{"compound": "Sn2Se3", "space_group": "Pnma", "method": "HSE", "computed minimum direct band gap [eV]": 0.85}
{"compound": "Na3LiMg4Al2(PO4)6", "space_group": "C2", "method": "HSE", "computed minimum direct band gap [eV]": 7.06}
{"compound": "Cs2HfWB2O9", "space_group": "C2221", "method": "HSE", "computed minimum direct band gap [eV]": 5.69}
{"compound": "K2PbUO6", "space_group": "Fm-3m", "method": "HSE", "computed minimum direct band gap [eV]": 3.17, "mass density [g/cc]": 6.84, "decomposition energy (negative if stable) [meV/atom]": 25}
{"compound": "Th3P4-type Ti3N4", "space_group": "I-43d", "method": "HSE", "computed minimum direct band gap [eV]": 1.04, "mass density [g/cc]": 5.27, "decomposition energy (negative if stable) [meV/atom]": 246}
{"compound": "PbAs2O6", "space_group": "P-31m", "measured": "density = 6.42 g/cm³ (288 K)", "method": "HSE", "computed minimum direct band gap [eV]": 4.39, "mass density [g/cc]": 6.59, "decomposition energy (negative if stable) [meV/atom]": -62}
{"compound": "WTe2", "space_group": "R3m", "measured": "WTe2 (1T', 6-layer polytype): band gap = 0.06 eV (quantum spin Hall monolayer on bilayer graphene/6H-SiC, scanning tunneling spectroscopy); WTe2 (orthorhombic, Pmn21): density = 9.44 g/cm³", "method": "HSE06+D3", "computed minimum direct band gap [eV]": 1.75, "computed band gap with SOC [eV]": 0.83, "mass density [g/cc]": 10.46, "decomposition energy (negative if stable) [meV/atom]": 15}
{"compound": "MgGe3Se4", "space_group": "R3", "method": "B3LYP", "computed minimum direct band gap [eV]": 2.29, "computed band gap with SOC [eV]": 2.20, "mass density [g/cc]": 4.23, "decomposition energy (negative if stable) [meV/atom]": 101}